| crystal | space group | functional | remark | E<sub>form</sub> [eV per atom] | experiment |
|---|---|---|---|---|---|
| SrCd<sub>2</sub>Al<sub>3</sub> | P6/mmm | DFT-PBEsol | - | -0.13 | - |
| Te<sub>4</sub>As<sub>3</sub>PCl<sub>4</sub> | P3m1 | PBEsol+D3 | - | -0.39 | - |
| V<sub>4</sub>Ga<sub>2</sub>CN | P-3m1 | LAK | doubtful: it includes the strain energy of another functional's geometry | -0.67 | - |
| Zr<sub>3</sub>Pt<sub>2</sub> | P-3m1 | DFT-PBEsol | - | -0.67 | - |
| K2NaInI4 | P2/m | AM05 | doubtful: it includes the strain energy of another functional's geometry | -1.20 | - |
| Sc<sub>2</sub>ZrCu<sub>3</sub> | P4/mmm | r²SCAN+SOC | - | -0.22 | - |
| tetragonal SiS2 | I-42d | PET-OMAD-S+D3(BJ) (machine-learned potential) | - | -0.77 | SiS2 (Ibam): formation enthalpy -250.6 kJ/mol (298 K) |
| NaLiO<sub>2</sub> | P-6m2 | DFT-r2SCAN | - | -1.15 | - |